hydroxylated β-Ga2O3(010), with 5.8 terminal OH and 5.8 bridging OH per nm², surface Ga atom (bonded to 4 O, and to 2 O of the adsorbate; 1.9 Å below the adsorbate-free surface's top heavy atom) beside the adsorbed product of the step OH* + CF3COOH → O2CCF3* + H2O, coverage 0.73 per nm² by r2SCAN ΔSCF on r2SCAN+rVV10 geometries (remark: its lab check passed, but had no case like this; the product may have lower forms) => Ga 2p3/2 core-level shift with respect to the substrate line 0.25 eV, Ga 2p3/2 initial-state shift vs. the substrate line 0.08 eV, ΔBE_final(Ga 2p3/2) vs. substrate peak 0.17 eV